Calculated properties

Calculations on triclinic HNaNiO7P2 (P-1) with r2SCAN+U yield a quadrupole coupling size (Ni) of 6.50 MHz, a highest NQR line (Ni) of 3.28 MHz, a field gradient Vzz (H) of 1.41 ×10²¹ V/m², a field gradient's asymmetry (H) of 0.25, a quadrupole coupling size (H) of 0.097 MHz and a highest NQR line (H) of 0.079 MHz.
With r²SCAN, we obtain for rhombohedral Li2NbO6Ta (R3) a quadrupole coupling size (Nb) of 16.2 MHz and a highest NQR line (Nb) of 2.70 MHz.
Calculations on monoclinic GeKPrSe4 (P2_1) with r2SCAN+rVV10 yield a quadrupole coupling size (Ge) of 10.8 MHz and a highest NQR line (Ge) of 1.73 MHz.
With r²SCAN, we obtain for hexagonal CSc2Zn (P6_3/mmc) a quadrupole coupling size (Zn) of 10.3 MHz, a highest NQR line (Zn) of 3.10 MHz, a field gradient Vzz (C) of 0.64 ×10²¹ V/m² and a field gradient's asymmetry (C) of 0.00.
Calculations on tetragonal KLaTe4 (P4/nbm) with r2SCAN+rVV10 yield a quadrupole coupling size (La) of 8.99 MHz, a highest NQR line (La) of 1.93 MHz, a field gradient Vzz (Te) of 73.4 ×10²¹ V/m² and a field gradient's asymmetry (Te) of 0.14.
With r2SCAN+U, we obtain for monoclinic CrF5V (C2/c) a quadrupole coupling size (V) of 8.85 MHz and a highest NQR line (V) of 1.89 MHz.
With r2SCAN+U+rVV10, we obtain for MgMn2I6 (C2/m) a quadrupole coupling size (Mn) of 0.278 MHz and a highest NQR line (Mn) of 0.082 MHz.
Calculations on Mg2PdZn5 (I4/mmm) with r²SCAN yield a quadrupole coupling size (Pd) of 17.0 MHz and a highest NQR line (Pd) of 5.11 MHz.
With r²SCAN, we obtain for monoclinic Ga2In2Mg3 (C2/m) a quadrupole coupling size (Ga) of 17.7 MHz and a highest NQR line (Ga) of 9.72 MHz.
Calculations on monoclinic C5H5CuIN3O2 (P2_1/c) with r2SCAN+rVV10 yield a quadrupole coupling size (I) of 424 MHz and a highest NQR line (I) of 119 MHz.
Calculations on rhombohedral C2Cs2MnO6 (R-3m) with r2SCAN+U yield a quadrupole coupling size (Mn) of 21.8 MHz, a highest NQR line (Mn) of 6.53 MHz, a field gradient Vzz (C) of 2.83 ×10²¹ V/m², a field gradient's asymmetry (C) of 0.00, a field gradient Vzz (O) of -13.5 ×10²¹ V/m² and a field gradient's asymmetry (O) of 0.94.
With r²SCAN, we obtain for tetragonal Ag3GaLa2Zn4 (P-4m2) a quadrupole coupling size (Ga) of 23.3 MHz and a highest NQR line (Ga) of 11.7 MHz.
Calculations on Rb2LiYSb2 (Ibam) with r2SCAN+rVV10 yield a quadrupole coupling size (Li) of 0.062 MHz, a highest NQR line (Li) of 0.033 MHz, a field gradient Vzz (Y) of 5.35 ×10²¹ V/m², a field gradient's asymmetry (Y) of 0.75, a field gradient Vzz (Sb) of 11.3 ×10²¹ V/m² and a field gradient's asymmetry (Sb) of 0.26.
With r2SCAN+rVV10, we obtain for rhombohedral AsClCu (R-3m) a quadrupole coupling size (As) of 107 MHz, a highest NQR line (As) of 53.6 MHz, a field gradient Vzz (Cl) of -5.30 ×10²¹ V/m², a field gradient's asymmetry (Cl) of 0.00, a quadrupole coupling size (Cl) of 10.5 MHz and a highest NQR line (Cl) of 5.23 MHz.
With r²SCAN, we obtain for orthorhombic CMn2PZr (Cmcm) a quadrupole coupling size (Mn) of 32.0 MHz, a highest NQR line (Mn) of 9.47 MHz, a field gradient Vzz (C) of -2.06 ×10²¹ V/m², a field gradient's asymmetry (C) of 0.12, a field gradient Vzz (P) of 3.15 ×10²¹ V/m² and a field gradient's asymmetry (P) of 0.21.
With r²SCAN, we obtain for tetragonal CoGe2NiY (I-4m2) a quadrupole coupling size (Ge) of 36.8 MHz and a highest NQR line (Ge) of 6.13 MHz.